DFT results

rhombohedral NaBiS2 (No. 166), uniaxially strained by +1% along [11-20] / PET-MAD-S 1.6 (machine-learned potential) / V/N 24.1 Å3/atom
rhombohedral Mg2Zn3S4Se (No. 160) / SevenNet-0 (machine-learned potential) / V/N 22.0 Å3/atom
HfZr2SiO8 (I-4) / DFT (PBEsol) / V/N 10.6 Å3/atom
monoclinic Co8Si3Ge (No. 6), uniaxially strained by -1% along [010] / DFT (PBEsol) / V/N 10.4 Å3/atom